Simulation summary

According to r²SCAN, Mo on W's site next to P on Se's site in 2H-WSe2 in P63/mmc (2H polytype, at the measured lattice, charge -1, atom: Mo with 1 P at 2.44 Å and 5 Se at 2.52 to 2.53 Å, part of the defect) has a net Bader charge on Mo in the ground state of 0.96 e.